Compound, Symmetry, Case, Theory, Remark, Result
bare amorphous Al2O3 substrate, -, "S atom (bonded to 2 H, and to Al of the surface; donating an H bond to O) of intact adsorbed H2S, adsorbed at a surface density of 0.90 × 10¹⁴ per cm²", HSE06 ΔSCF on r2SCAN+rVV10 geometries, "not checked against measurements; one small patch, and a learned potential made the glass; at best metastable, as a reacted form is lower", ΔE_B(S 2p3/2) relative to S bound to 2 H in H2S(g) 0.46 eV
α-cristobalite SiO2(101) with 4.9 single silanols per nm², -, "Si atom (in ClH2Si; bonded to 2 H and Cl, and to O of the surface) of the adsorbed product of the step O-SiMe3* + SiH2Cl2 → O-SiH2Cl* + SiMe3Cl (earlier: SiMe3(NMe2) binds at O-H and loses NMe2 as HNMe2), coverage 0.61 per nm²", PBEsol ΔSCF on r2SCAN+rVV10 geometries, "its lab check passed, but had no case like this; the product may have lower forms", "Si 2p3/2 BE (vs. E_vac of the adsorbate-free surface, one-point calibration to experiment) 108.14 eV; Si 2p3/2 binding energy shift relative to the substrate peak -0.26 eV"
non-crystalline InGaZnO4 formed by cooling at 3 kelvin per picosecond, -, "Ga atom (neighbours O at 1.82, 1.86, 1.86 and 1.96 Å; nearest metal In at 3.01 Å; 2.01 Å from the defect) at an O vacancy (charge +1; the missing O was bonded to 1 In, 1 Ga and 2 Zn; nearest metals In at 1.7 Å, Ga at 2.0 Å, Zn at 2.3 Å, Zn at 2.6 Å and Ga at 3.5 Å)", HSE06 on r2SCAN geometries, not checked against measurements; a learned potential made the glass; this method's Ga and In couplings were 30 to 70% too small in two measured radicals; the isotropic part lacks core polarization; this form is never the stable one in HSE06, Fermi contact term of the ⁶⁹Ga nucleus -29.8 MHz; ⁶⁹Ga hyperfine tensor principal component with the smallest absolute value -23.5 MHz; ⁶⁹Ga hyperfine coupling A_yy (intermediate-magnitude principal value) -32.7 MHz; principal ⁶⁹Ga HFCC (largest in magnitude) -33.2 MHz
single Ru dopant replacing a host atom 4.6 Å under the Mo(100) surface, -, -, BEEF-vdW on rescaled rev-vdW-DF2 geometries, the same calculation in rev-vdW-DF2 missed its lab check on pure metals, "ΔE_sub (Ru from Ru(s), Mo to Mo(s)) 0.38 eV"
9R Li, R-3m, r2SCAN structure, DFT-PBEsol, -, G/A (ballistic) across (0001) 0.782 ×10¹⁵ S/m²; G/A (ballistic) across (10-10) 0.757 ×10¹⁵ S/m²; G/A (ballistic) across (11-20) 0.781 ×10¹⁵ S/m²; G/A (ballistic) across (10-11) 0.757 ×10¹⁵ S/m²
4-atom Bi cluster on H-passivated Si(111) with one H per surface Si atom, -, most stable horizontal arrangement, r2SCAN+rVV10, the flat form isn't level, "smallest Bi-Bi separation within the cluster 2.93 Å; shortest bond length to surface H 3.02 Å; cluster net charge from Bader analysis 0.11 e; net spin magnetization of the cluster by Hirshfeld partitioning 0.0 μB; metal–support adhesion energy of the whole cluster, with the free cluster held in its adsorbed shape (positive if bound) 0.52 eV"
(100) face of ZnCl2 in the δ phase, -, "reaction Zn* + 2 Cl* + 2 C2H6(g) → Zn vacancy + Zn(C2H5)2(g) + 2 HCl(g) at a top Zn atom (originally bonded to 4 Cl), 1.82 nm² surface cell", r2SCAN+rVV10, this method missed its lab check on which materials etch, overall energy of reaction per atom etched 5.93 eV
polar orthorhombic (Pca21) Hf0.5Zr0.5O2 with Ge on 6.25% of the cation sites, -, "clamped to the polar phase's (001) plane at 0% biaxial strain, in its own lowest orientation, one quasi-random Hf15Zr15Ge2O64 cell", r2SCAN+rVV10, not checked against measurements, "pseudocubic lattice parameter, shortest axis 5.018 Å; median of the three pseudocubic lattice parameters 5.051 Å; longest pseudocubic lattice parameter 5.278 Å"